First-principles data

Compound  Space group  System  Method  Remark  Result
tetragonal NbCo4Al5(110) surface  No. 123  6.0 Å film  MS1  doubtful: it includes the strain energy of another functional's geometry  surface energy per unit area 2.45 J m-2
monoclinic Li2TaO3  No. 12  neutral Li vacancy (site 3 of 3), 36-atom cell  HSE06  -  theoretical max. energy gap near EF 2.857 eV; theoretical HOMO-LUMO gap 0.175 eV; net spin magnetisation per cell 1 Bohr magnetons; largest single-site spin moment (m_max) 0.178 Bohr magnetons
orthorhombic InAl5P6  No. 21  Ge-on-P substitution (next to 3 Al and 1 In), 1 in 12  r²SCAN  -  theoretical max. energy gap near EF 1.186 eV; theoretical HOMO-LUMO gap 0.000 eV
orthorhombic Pd8InGa2  No. 71  Au-on-Pd substitution (next to 2 Ga, 2 In and 7 Pd), 1 in 24  optPBE-vdW  -  density of states N(E) averaged over approximately EF ± 0.4 eV 0.388 states/eV per atom
CuMoO4  Cmcm  -  HSE03  -  net magnetization 0.17 μ_B/atom
orthorhombic BaTeS3  No. 62  -  HSE06  -  mean atomic volume 29.1 Å³/atom
monoclinic Ag4Zn(100) surface  No. 12  9.5 Å film  HSE06  -  density of states N(E) averaged over approximately EF ± 0.2 eV 0.248 states/eV per atom
LaVO3  R-3c  Zr substituting for La, 1 in 6  HSE06  not the ground state; doubtful: the cell isn't fully relaxed  density of states N(E) averaged over approximately EF ± 0.4 eV 0.002 states/eV per atom; net spin magnetisation per cell 13 Bohr magnetons; largest single-site spin moment (m_max) 2.240 Bohr magnetons
RhSn2  -  slab model of the (101) surface, about 11 Å thick, with Pb for the outermost Sn  HSE06  -  work function φ 4.13 eV
tetragonal Zr2NbSi2(101) surface  No. 127  11.4 Å film  HSEsol  -  density of states N(E) averaged over approximately EF ± 0.2 eV 0.443 states/eV per atom
monoclinic IrPdSi2(010) surface  No. 11  8.8 Å film  r²SCAN  -  work function φ 4.83 eV
hexagonal Sc2ZrO(10-10) surface  No. 194  10.9 Å film  r²SCAN  -  surface energy per unit area 1.71 J m-2
monoclinic Ti5ZnAl2  No. 12  Cd-on-Al substitution, 1 in 8  r²SCAN  -  density of states N(E) averaged over approximately EF ± 0.4 eV 0.954 states/eV per atom
monoclinic PtSeTe(010) surface  No. 12  6.0 Å film  mBEEF  -  work function φ 5.47 eV
L12 AuCu3  Pm-3m  In substituting for Cu, 16.7% In  LDA  -  density of states N(E) averaged over approximately EF ± 0.4 eV 0.295 states/eV per atom
monoclinic Sc4CNSe2  No. 10  neutral Sc vacancy (next to 2 C and 1 N), 32-atom cell  HSE06  -  density of states N(E) averaged over approximately EF ± 0.4 eV 0.131 states/eV per atom